{"formula": "MgPt₂Al(110) surface", "sg": "P4/mmm", "case": "8.2 Å thick film", "xc": "r2SCAN+SOC", "remark": "doubtful: it includes the strain energy of another functional's geometry", "surface energy γ [J/m2]": 1.6}
{"formula": "Pd4Sn", "sg": "Fdd2", "case": "(100) surface, 4.8 Å film", "xc": "HSE06", "remark": "doubtful: the cells may differ in a second way, such as a distortion that only some of them made, so their differences needn't come from the stated change", "D(E) averaged from about 0.2 eV below to about 0.2 eV above EF [states/eV per atom]": 0.446}
{"formula": "Co7Ag", "sg": "Cm", "xc": "PBEsol+DMFT", "largest screened d-shell local moment in the paramagnetic phase [μ_B]": 0.966, "largest equal-time local magnetic moment of any d shell [μ_B]": 1.654, "quasiparticle mass renormalization": 2.419}
{"formula": "Mg₂VBr₆", "sg": "C2/m", "case": "isolated sheet, 1-layer slab", "xc": "HSE06+D3(BJ)", "magnetic moment per atom [Bohr magnetons per atom]": 0.3}
{"formula": "VIrCo", "sg": "P6₃/mmc", "case": "ruthenium replacing cobalt, 1 in every 12 substituted", "xc": "r²SCAN", "unit cell dimension a [Å]": 4.054, "c-axis lattice parameter [Å]": 5.234, "average distance from the dopant site to its 11 nearest neighbors [Å]": 2.613, "change in average atomic volume [%]": 1.005}
{"formula": "Ba₇Al₁₃", "sg": "P3̄m1", "case": "gallium replacing aluminum (6-fold site), 1 in every 26 substituted", "xc": "r²SCAN", "ΔE_sub [eV]": -0.3}
{"formula": "ZrS₂(001) surface", "sg": "Fd3̄m", "case": "12.9 Å thick film", "xc": "HSE06", "computed smallest valence-to-conduction band gap at the same k-point [eV]": 1.347}
{"formula": "MgLa₂FeO₆", "sg": "R3̄", "case": "neutral oxygen monovacancy, 40-site supercell, all Δμ = 0 relative to the elemental phases", "xc": "r²SCAN", "ΔEf [eV]": 2.2}
{"formula": "CdAs₂", "sg": "P2₁/c", "xc": "HSE06", "computed band gap Eg [eV]": 0.7, "measured": "CdAs2 (I4122): band gap = 1.0 eV (approximate value, crystalline)"}
{"formula": "Co₂Pt₂Ni₇(100) surface", "sg": "C2/m", "case": "11.4 Å thick film", "xc": "r²SCAN", "magnetic moment per atom [Bohr magnetons per atom]": 0.9}
{"formula": "CrB-type ZrSi", "case": "titanium replacing zirconium, 1 in every 12 substituted", "xc": "r²SCAN", "unit cell dimension a [Å]": 3.753, "unit-cell parameter b [Å]": 9.904, "c-axis lattice parameter [Å]": 3.746, "average distance from the dopant site to its 7 nearest neighbors [Å]": 2.733, "change in average atomic volume [%]": -1.206}
{"formula": "Ti2Nb2CN3", "sg": "P4/mmm", "xc": "PBEsol", "D(E) averaged from about 0.4 eV below to about 0.4 eV above EF [states/eV per atom]": 0.428}
{"formula": "LiZnCl3", "sg": "C2/m", "case": "neutral Cl interstitial, 30-atom cell, from the pure elements", "xc": "r2SCAN+D3(BJ)", "ΔEf [eV]": 1.1}
{"formula": "MgSc2Ir", "case": "(110) film, about 9 Å thick (on the ordered crystal's own axes)", "xc": "PBEsol", "D(E) averaged from about 0.2 eV below to about 0.2 eV above EF [states/eV per atom]": 0.780}
{"formula": "Mg₃RhAl₃Si₂(101̄0) surface", "sg": "P6̄2m", "case": "17.4 Å thick film", "xc": "HSE06", "computed band gap Eg [eV]": 0.0}
{"formula": "ZrCoGe(010) surface", "sg": "Pnma", "case": "5.8 Å thick film", "xc": "PBEsol", "surface energy γ [J/m2]": 2.3}